Calculated properties

HfF₄(100) with a single extra HfF₄ formula unit, ligand transfer F* + Al(CH3)3 → CH3* + AlF(CH3)2, which hands CH3 to the added Hf atom (originally bonded to 6 F), periodic surface cell, 1.52 nm² in area / ωB97M-V//r²SCAN+rVV10 (remark: not checked against measurements) / E_ads before reaction (negative = bound) -1.40 eV / energy change of reaction, separated reactants to products after desorption 0.18 eV / reaction energy from the separated reactants to the adsorbed products, before desorption -1.74 eV / ΔE_des of the gaseous product 1.92 eV
Si(100)-2×1 with both atoms of every dimer capped by a single H, reaction Si-H* + Si(nPr)Cl3 → Si-Si(nPr)Cl2* + HCl (ligand exchange on a hydrogen-ended surface), slab model with a 1.18 nm² lateral cell / ωB97M-V//r²SCAN+rVV10 with a CCSD(T) cluster correction (remark: not checked against measurements) / E_ads before reaction (negative = bound) -0.46 eV / energy change on going from the separated reactants to the separated products 0.36 eV / reaction energy from separated reactants to adsorbed products, before desorption 0.15 eV / energy of desorption of the gaseous product 0.21 eV
hydroxylated monoclinic ZrO2(-111), with 4.5 bridging OH per nm², etch step HF(g) → F (on 1 Zr) + H (on 1 O) (HF splitting its H-F bond, starting over Zr and O), 1.33 nm² cell / RPBE//r²SCAN+rVV10 (remark: not checked against measurements) / adsorption energy E_ads before reaction (negative = exothermic) -0.39 eV / relative energy of the product (separated reactants = 0) -0.74 eV
α-cristobalite SiO2(101) with 4.9 single silanols per nm², reaction O-SiH3* + NH3 → O-SiH2(NH2)* + H2 (co-reactant's ligand exchange; following O-H* + SiH3(NiPr2) → O-SiH3* + HNiPr2; the grafted Si is bonded to one O of the surface), 1.63 nm² cell / r²SCAN+rVV10 (remark: not checked against measurements) / E_ads before reaction (negative = bound) -0.72 eV / energy change on going from the separated reactants to the separated products -0.93 eV / reaction energy from separated reactants to adsorbed products, before desorption -0.99 eV / energy of desorption of the gaseous product 0.06 eV
β-Si₃N₄(0001) terminated with 6.0 NH₂ and 6.0 NH groups per nm², reaction N-H* + SiMe2(NMe2)2 → N-SiMe(NMe2)2* + CH4 (first ligand exchange), slab model with a 1.50 nm² lateral cell / r²SCAN+rVV10 (remark: not checked against measurements) / E_ads before reaction (negative = bound) -0.60 eV / energy change on going from the separated reactants to the separated products -1.12 eV / reaction energy from separated reactants to adsorbed products, before desorption -1.33 eV / energy of desorption of the gaseous product 0.21 eV
Si₀.₅Ge₀.₅(100)-2×1 with one H saturating the dangling bond of each dimer atom, etch step (*Ge)2(*SiH)Ge(OH) + H2O(g) → (*Ge)(*SiH)Ge(OH)2 + *GeH (H2O breaking the Ge-Ge back bond), simulation box with 1.22 nm² in-plane area / r²SCAN+rVV10 (remark: not checked against measurements; one random arrangement of the alloy) / adsorption energy E_ads before reaction (negative = exothermic) -0.49 eV / relative energy of the product (separated reactants = 0) 0.34 eV
hydroxylated α-Al2O3(0001), with 15.3 bridging OH per nm², reaction O-H* + Hf(OtBu)4 → O-Hf(OtBu)3* + tBuOH (first ligand exchange), 1.37 nm² cell / ωB97M-V//r²SCAN+rVV10 (remark: not checked against measurements) / E_ads before reaction (negative = bound) -2.02 eV / energy change on going from the separated reactants to the separated products -1.65 eV / reaction energy ΔE, separated reactants → separated products, at the most favorable site found -2.13 eV / reaction energy from separated reactants to adsorbed products, before desorption -2.20 eV / energy of desorption of the gaseous product 0.54 eV
Ge(001) surface with a 2×1 surface unit cell and H termination, reaction SiH2Cl2(g) + H* → SiH2Cl* + HCl(g) (exchange with a surface group; the two bonds swap partners) at a surface Ge atom, slab model with a 2.56 nm² lateral cell / ωB97M-V//r²SCAN+rVV10 with a CCSD(T) cluster correction (remark: not checked against measurements) / E_ads before reaction (negative = bound) -0.36 eV / energy change on going from the separated reactants to the separated products 0.45 eV / reaction energy from separated reactants to adsorbed products, before desorption 0.22 eV / energy of desorption of the gaseous product 0.24 eV
clean GaAs(001)(2×4)-β2, reaction Ga(C2H5)3(g) → Ga(C2H5)2* + C2H5* (dissociative adsorption; Ga(C2H5)2 goes to the As atom and C2H5 to the Ga atom) at a threefold atom at the trench's edge and the dimer atom that it bears (bare Ga and bare As), slab model with a 2.55 nm² lateral cell / HSE06-D3(BJ)//r²SCAN+rVV10 (remark: not checked against measurements) / E_ads before reaction (negative = bound) -1.30 eV / product energy referenced to the separated reactants -1.95 eV
uncovered amorphous HfO₂ surface, etch step *HfBr + HBr(g) → *HfBr-Br + H (on 1 O) (HBr splitting its H-Br bond; once the site has reacted with 1 HBr), periodic surface cell, 1.19 nm² in area / r²SCAN+rVV10 (remark: not checked against measurements; one patch of a glass that a learned potential made) / E_ads before reaction (negative = bound) -0.71 eV
clean Mo(110), reaction Ti(NMe2)4 → Ti(NMe2)3* + NMe2* (dissociative adsorption), slab model with a 1.12 nm² lateral cell / RPBE//r²SCAN+rVV10 (remark: not checked against measurements) / E_ads before reaction (negative = bound) 0.04 eV / product energy referenced to the separated reactants 0.37 eV / reaction energy for the lowest-energy site found, from separated reactants to product -0.47 eV
bare β-Ga2O3(010), ligand transfer O* + CCl4 → O-CCl3* + Cl*, which hands Cl to a top Ga atom (originally bonded to 3 O), 1.37 nm² cell / rev-vdW-DF2//r²SCAN+rVV10 (remark: not checked against measurements; the surface is metastable, as it has a lower form) / E_ads before reaction (negative = bound) -0.71 eV / energy of reaction, separated reactants to product -2.71 eV
4H-SiC(0001) with bilayer-height steps and H termination away from the reaction site, reaction C3H8(g) → CH(CH3)2* + H* (dissociative adsorption) at two neighbouring atoms of a step's edge (bare C and bare C), slab model with a 2.62 nm² lateral cell / rev-vdW-DF2//r²SCAN+rVV10 (remark: not checked against measurements) / E_ads before reaction (negative = bound) -0.27 eV / product energy referenced to the separated reactants -2.19 eV
clean Si(001)-2×1 with one As atom just underneath the site, reaction SiH3CH3(g) → SiH2CH3* + H* (dissociative adsorption) at the two atoms of one dimer (bare Si and bare Si), slab model with a 2.36 nm² lateral cell / RPBE//r²SCAN+rVV10 (remark: not checked against measurements; its electronic state is in doubt) / E_ads before reaction (negative = bound) 0.14 eV / product energy referenced to the separated reactants -1.44 eV
Ir(111), with a quarter layer of O in fcc hollows (2×2), etch step HBr(g) → Br (on 1 Ir) + H (on 1 O) (HBr splitting its H-Br bond, starting over Ir and O), 1.02 nm² cell / RPBE//r²SCAN+rVV10 (remark: not checked against measurements) / E_ads before reaction (negative = bound) 0.01 eV / energy of reaction, separated reactants to product -0.69 eV
fluorinated bixbyite In₂O₃(111), F areal density 3.4 × 10¹⁴ cm⁻², ligand transfer F* + Sn(acac)2 → acac* + SnF(acac), which hands acac to a top In atom (originally bonded to 3 O and 3 F), periodic surface cell, 1.78 nm² in area / RPBE//r²SCAN+rVV10 (remark: not checked against measurements) / E_ads before reaction (negative = bound) 0.69 eV / reaction energy from the separated reactants to the adsorbed products, before desorption 0.91 eV / net reaction energy including product desorption, relative to the separated reactants, for the lowest-energy surface form found 0.17 eV
Ru(0001), with a quarter layer of O in hcp hollows (2×2), etch step *Ru + *OH + HCl(g) → *Ru-Cl + H2O(g) (HCl turning OH into H2O; once the site has reacted with 1 HCl), periodic surface cell, 1.01 nm² in area / rev-vdW-DF2//r²SCAN+rVV10 (remark: not checked against measurements) / E_ads before reaction (negative = bound) -0.48 eV / energy change of reaction, separated reactants to products after desorption -1.34 eV / ΔE_rxn (separated reactants → separated products, most favourable site found) -1.54 eV / reaction energy from the separated reactants to the adsorbed products, before desorption -1.60 eV
Si(001)-2×1 with H background coverage around the reaction site and one P atom just beneath that site, reaction SiHCl3(g) → SiHCl2* + Cl* (dissociative adsorption) at the two atoms of one dimer (bare Si and bare Si), slab model with a 2.36 nm² lateral cell / RPBE//r²SCAN+rVV10 (remark: not checked against measurements) / E_ads before reaction (negative = bound) 0.27 eV / product energy referenced to the separated reactants -0.62 eV
Si₀.₇₅Ge₀.₂₅(001)-(2×1) with H background coverage around the reaction site, reaction SiHCl3(g) → SiHCl2* + Cl* (dissociative adsorption) at the two atoms of one dimer (bare Si and bare Si), slab model with a 2.41 nm² lateral cell / HSE06-D3(BJ)//r²SCAN+rVV10 with a ωB97M-V cluster correction (remark: not checked against measurements; one random arrangement of the alloy) / E_ads before reaction (negative = bound) -0.49 eV / product energy referenced to the separated reactants -2.58 eV
α-AlF₃(01-12) with a single AlF₃ ad-unit, ligand transfer F* + HCOOH → HCOO* + HF, which hands HCOO to the added Al atom (originally bonded to 5 F), periodic surface cell, 1.92 nm² in area / ωB97M-V//r²SCAN+rVV10 (remark: not checked against measurements) / E_ads before reaction (negative = bound) -2.09 eV / reaction energy from the separated reactants to the adsorbed products, before desorption -0.96 eV / net reaction energy including product desorption, relative to the separated reactants, for the lowest-energy surface form found -0.28 eV